Simulation summary

EAM (force field) predicts that cubic FeAl [Pm-3m] (remark: without LO-TO splitting) has a top optical phonon of 268 cm-1. MACE-MPA-0 (machine-learned potential) predicts that KHP2O6 [R32] (remark: without LO-TO splitting) has a top optical phonon of 1088 cm-1. PET-OMat-S (machine-learned potential) gives AlGa2PAs2 [Imm2] (remark: without LO-TO splitting) a top optical phonon of 403 cm-1. MACE-MPA-0 (machine-learned potential) predicts that NbGa3 [I4/mmm] (at 15 GPa) (remark: without LO-TO splitting) has a top optical phonon of 296 cm-1. r²SCAN gives monoclinic Ga2Al2As3Sb [Pm] (at the lattice parameters of Ga2Al2P3Sb) (remark: without LO-TO splitting) a top optical phonon of 405 cm-1. PBEsol predicts that Na3VO4 [I-42m] (+1.6% biaxial strain in the (001) plane) (remark: without LO-TO splitting) has a top optical phonon of 819 cm-1. PBE gives a nanosheet of WS2 (remark: without LO-TO splitting) a top optical phonon of 428 cm-1. PBE predicts that hexagonal KCo2Hg9 [P6/mmm] (remark: without LO-TO splitting) has a top optical phonon of 192 cm-1.